1. hydroxylated wurtzite ZnO(0001) (5.6 bridging OH/nm²), surface Zn atom (bonded to 3 O, and to N of the adsorbate; 1.3 Å below the adsorbate-free surface's top heavy atom) beside reacted trisilylamine (split into H8NSi3 (on O and Zn) and H (on Zn)), coverage 0.92 per nm²: PBEsol ΔSCF on r²SCAN+rVV10 geometries (remark: its lab check passed, but had no case like this; the slab has an unscreened polarization field; the slab's own field lowers the top's lines by roughly 0.2 eV against the substrate's; other products may be lower) Zn 2p3/2 CLS relative to the substrate component 0.37 eV